First-principles data

formula & symmetry & system & method & remark & result \\
\hline
BeCN2 & I-42d & B substituting for Be, 1 in 12 & hybrid DFT (HSE06) & doubtful: it includes the strain energy of another functional's geometry & energy of substitution 4.1 eV \\
Hf$_4$C$_3$O & Cmmm, #65 & neutral point defect Vac$_{\mathrm{C}}$ (site 1 of 2), 32-atom host supercell, chemical potentials taken from the elemental phases & DFT (PBEsol) & - & E$_f$ 2.9 eV \\
Ag2Cu3 & P4/nmm & - & DFT (PBEsol) & - & lowest ω$_{opt}$(Γ) (< 0 if imaginary) 54.38 cm^-1 \\
La$_3$ScSn$_{12}$ & P4/mmm, #123 & neutral point defect N$_{\mathrm{i}}$, periodic cell with 32 atoms & r2SCAN+SOC & doubtful & density of states N(E) averaged over approximately E$_F$ ± 0.4 eV 0.498 states/eV per atom \\
SrCaSi & F-43m & (110) surface, 7.8 Å film & GW (G0W0 from r2SCAN) & - & calculated minimum direct band gap 1.006 eV \\
B20 cobalt monosilicide & P2$_1$3, #198 & - & DFT (r2SCAN) & - & volume 11 Å3/atom \\
Ba2Nb5O9 & P4/mmm & Hf substituting for Ba, 1 in 4 & mBEEF & - & density of states N(E) averaged over approximately E$_F$ ± 0.4 eV 0.256 states/eV per atom \\
HfTiGe & P-62m & - & hybrid DFT (HSE06) & - & density of states N(E) averaged over approximately E$_F$ ± 0.2 eV 0.365 states/eV per atom \\
AuAlS2 & C2/c & (001) surface, 5.8 Å film & HSE12s & - & E$_{vac}$ − E$_{VBM}$ 6.6 eV \\
IrPd$_8$ & I4/mmm, #139 & (001) surface plane, film thickness 3.9 Å & DFT (r2SCAN) & - & surface energy σ 1.8 J m⁻² \\
GdZnPO & R-3m, #166 & (11-20) surface plane, film thickness 5.8 Å & DFT (PBEsol) & - & total magnetic moment per atom 1.8 Bohr magnetons per atom \\
Li$_2$Ba$_2$ThS$_5$ & C2/m, #12 & (100) surface plane, film thickness 12.0 Å & HSEsol & - & E$_{vac}$ − E$_{VBM}$ 5.4 eV \\
gamma-indium monoselenide & - & point defect Y$_{\mathrm{In}}$ (site 1 of 2), 1 in every 14 substituted & HSE06+D3(BJ) & doubtful: it includes the strain energy of another functional's geometry & energy of substitution -1.9 eV \\
CsAsF4 & C2 & - & hybrid DFT (HSE06) & - & strong-absorption onset (α = 10 μm⁻¹) 6.531 eV; reflectance at 589 nm 3.953 %; refractive index at 589 nm 1.496; extinction coefficient at 589 nm 0.000; refractive index at 193 nm 1.809; extinction coefficient at 193 nm 0.099 \\
CoNiCuAl$_2$ & P3m1, #156 & neutral point defect Co$_{\mathrm{i}}$, periodic cell with 30 atoms & DFT (r2SCAN) & - & density of states N(E) averaged over approximately E$_F$ ± 0.4 eV 0.580 states/eV per atom \\
indium(I) selenide & P6$_3$/mmc, #194 & point defect Cd$_{\mathrm{In}}$, 1 in every 16 substituted & DFT (r2SCAN) & - & energy of substitution -0.1 eV \\
platinum silicide & - & (100)-oriented film, roughly 8 Å in thickness, outermost Si sites occupied by Al & DFT (r2SCAN) & - & density of states N(E) averaged over approximately E$_F$ ± 0.2 eV 0.452 states/eV per atom \\
Mg$_2$YCu$_2$Ge$_2$ & R-3m, #166 & (11-20) surface plane, film thickness 6.3 Å & DFT (r2SCAN) & - & vertical distance between the film's topmost and bottommost nuclei 4.896 Å \\
NbVMoSi$_2$ & Cmmm, #65 & - & hybrid DFT (HSE06) & - & E$_f$ -0.6 eV atom⁻¹ \\
CaSn$_2$S$_5$ & P-1, #2 & - & hybrid DFT (HSE06) & - & calculated electronic band gap 1.7 eV \\
Nb$_5$S$_2$ & I4/mmm, #139 & (110) surface plane, film thickness 9.5 Å & hybrid DFT (HSE06) & doubtful: it includes the strain energy of another functional's geometry & surface energy σ 1.6 J m⁻² \\
Cu$_5$Hg$_2$Al & Fmmm, #69 & - & HISS & - & volume 14 Å3/atom \\
Fe$_3$InPb$_2$ & Cmmm, #65 & - & DFT (PBEsol) & - & bulk modulus B 90 GPa \\
β-LiPb & Pm-3m, #221 & point defect In$_{\mathrm{Pb}}$, 1 in every 16 substituted & DFT (r2SCAN) & - & a-axis lattice constant 3.531 Å; mean dopant–neighbour distance over the 8 closest atoms 3.041 Å; relative change in volume per atom -0.847 % \\